Computed values

| compound | space group | functional | absorption of a small sphere in water (400 to 700 nm) [μm²/μm³] | absorption of a small sphere in water (700 to 1350 nm) [μm²/μm³] |
|---|---|---|---|---|
| tetragonal TiMnGa₂ | P4/mmm | DFT-r2SCAN | 15 | 6.5 |
| trigonal LiAgAl | P3m1 | DFT-r2SCAN | 13 | 6.9 |